## β-Si₃N₄(0001) with respective NH₂ and NH surface densities of 6.0 and 6.0 nm⁻², reaction N-H* + Ge(OMe)4 → N-Ge(OMe)3* + MeOH (first ligand exchange), 1.50 nm² cell
transition-state theory on HSE06-D3(BJ)//r2SCAN+rVV10 results
remark: r2SCAN+rVV10 missed its lab check on barriers
log_10 k(100 °C) for barrier crossing by the adsorbed reactant (k in s⁻¹): 6.7
log_10 k(200 °C) for barrier crossing by the adsorbed reactant (k in s⁻¹): 8.1
log_10 k(300 °C) for barrier crossing by the adsorbed reactant (k in s⁻¹): 9.0
log_10 k(400 °C) for barrier crossing by the adsorbed reactant (k in s⁻¹): 9.6